Simulation summary

the first transition state in the aqueous cleavage of the Si-O bond of Si(OH)3-OB(OH)3⁻ (a cluster model of borosilicate glass) by OH⁻ with N(CH3)4⁺ (3 further explicit waters, etchant at 1 mol/L, its parts already together, associative path; at this point: Si-O forms and H transfer) was studied in B3LYP-D4/C-PCM, where its Si–O_LG distance (LG: leaving group) equals 1.610 Å, its imaginary frequency magnitude equals 245 cm^-1, its length of the forming Si–O bond equals 2.311 Å and its angle of the bond being formed to the leaving-group bond equals 85 degrees.
Within PW6B95-D3(BJ)//ωB97X-D3(BJ), the exchange reaction SnCl4(g) + SiH(CH3)3(g) → SnHCl3(g) + SiCl(CH3)3(g) (remark: not checked against measurements) is found to have a ΔHr(T = 298 K) of -44.1 kJ mol⁻¹.
Hydrogen replacing antimony in GaSb (1×10²⁰ cm⁻³ neutral defects, hydrogen relaxed off-site into a vacancy–interstitial-like configuration) was studied in r²SCAN + T-matrix and Boltzmann transport (remark: this method missed its lab check; rough, as an atom is too loosely held to be harmonic), where its lattice thermal conductivity κL at 300 K for a boundary mean free path of 20 nm equals 2.62 W m-1 K-1, its lattice thermal conductivity κL at 300 K for a boundary mean free path of 100 nm equals 4.00 W m-1 K-1 and its lattice thermal conductivity κL at 300 K for a boundary mean free path of 1000 nm equals 5.78 W m-1 K-1.
The band of the Mo-C stretch of C bonded to three Mo and O (one mode per cell) at the reacting site after the step W(CO)6 → W(CO)5* + CO* on Mo(110) with no preadsorbed species (1.1 nm² supercell) was studied in DFT-PBEsol (remark: the product may have lower forms), where its ⟨d⟩ of the stretching bonds equals 2.142 Å.
Mn on Al's site in α-Al2O3 (R-3c) (charge 0, spin 2, about C1 symmetry, nucleus: O with 3 Al at 1.83 to 1.96 Å and 1 Mn at 2.08 Å, 2.08 Å from the atom with the most spin) was studied in r²SCAN on HSE06 geometries, where its ¹⁷O NQCC equals 2.15 MHz and its Voronoi spin population of the atom equals 0.056 electrons.
Within DFT-r2SCAN, a Si vacancy near the interface of SiO2 on relaxed Si0.75Ge0.25(001) (3.8 Å into the Si0.75Ge0.25 from interface 1, at a site bonded to 1 Ge + 3 Si, Fermi level at the VBM of Si0.75Ge0.25, against Si) (remark: one site in one model; includes a wider rearrangement of the stack; the defect moves or rebonds away from this site; not checked against measurements) is found to have a formation energy of the defect with charge q = 0 of 2.18 eV.
Within DFT-r2SCAN, hexagonal InP (P63mc) (wurtzite-type, stretched along [10-10] with transverse and shear stresses relaxed to zero) is found to have a transverse strain ε_[-12-10] under an applied tensile strain of 15% of -3.5 %, a transverse strain ε_[-12-10] under an applied tensile strain of 17.5% of -3.7 %, a transverse strain ε_[-12-10] under an applied tensile strain of 18.4% of -3.8 %, a transverse strain ε_[-12-10] under an applied tensile strain of 20% of -3.8 % and a transverse strain ε_[-12-10] under an applied tensile strain of 22.5% of -3.4 %.
Within DFT-r2SCAN, boron replacing silicon paired with a nitrogen-on-oxygen antisite defect in sinoite (Si2N2O) (ground-state configuration in each charge state) (remark: the supercell may bias an open shell's anisotropy; not checked against measurements) is found to have a gradient of formation energy against tensile biaxial strain, (001) plane, charge +1, p-type limit (EF at VBM) of 10 meV/% and a strain derivative of the defect formation energy under uniaxial tension along [100], charge state +1, Fermi level at the VBM of 21 meV/%.
Boron replacing gallium paired with manganese replacing gallium in GaN (charge -1, spin 5/2, about C1 symmetry, nucleus: Ga with 4 N at 1.91 to 1.96 Å, 3.25 Å from the atom with the most spin) was studied in DFT-HSE06, where its ⁶⁹Ga quadrupole coupling constant equals -12.5 MHz, its ηQ equals 0.20, its Voronoi spin population of the atom equals 0.009 electrons, its net s-electron spin within the atom's projector augmented-wave sphere equals 0.002 electrons, its p-orbital spin population in the atom's PAW sphere equals 0.003 electrons and its Nd↑ − Nd↓ in the atom's PAW sphere equals 0.002 electrons.
polar orthorhombic (Pca21) ZrO2 with Ho on 12.5% of the cation sites and compensating vacancies on 3.12% of the O sites (stress-free, one quasi-random Zr28Ho4O62 cell) was studied in HSE06 on r²SCAN+rVV10 geometries (remark: not checked against measurements; a more distorted form of the stress-free polar phase is lower; 4f levels left out), where its computed band gap (counting any defect levels) equals 5.0 eV.
Within G0W0@ωB97X-D3(BJ)//ωB97X-D3(BJ), gaseous PdMe (name: methylpalladium) (remark: not checked against measurements) is found to have an ionization energy of occupied level 7, counted from the highest, degenerate levels grouped of 13.7 eV and an ionization energy of occupied level 8, counted from the highest, degenerate levels grouped of 21.4 eV.
aqueous AlF2(H2O)-NHAl(OH)2(H2O) (before any attack on the bond shown by the dash) was studied in ωB97M-V/SMD//B3LYP-D4, where its Al-N Wiberg bond order (bond to the leaving group) equals 0.46, its IAO atomic charge at the Al centre equals 1.65 e, its charge of the departing N atom in the intrinsic atomic orbital basis equals -1.07 e, its HOMO energy equals -11.165 eV and its ε_LUMO (orbital may be diffuse) equals 0.431 eV.